{"compound": "cubic perovskite BaZrO3", "method": "DFT-PBEsol", "remark": "doubtful", "hole mass (harmonic mean over directions) [m_e]": 1.166}
{"compound": "tetragonal Li2TaNbO6", "space_group": "P4/m, #83", "method": "DFT-PBEsol", "hole mass (harmonic mean over directions) [m_e]": 1.726}
{"compound": "trigonal ScGe2SbS5", "space_group": "P3m1, #156", "method": "GLLB-SC", "hole mass (harmonic mean over directions) [m_e]": 0.724}
{"compound": "orthorhombic GeSi7", "space_group": "Amm2, #38", "system": "+1% biaxial strain in the (100) plane", "method": "DFT-PBEsol", "hole mass (harmonic mean over directions) [m_e]": 0.193}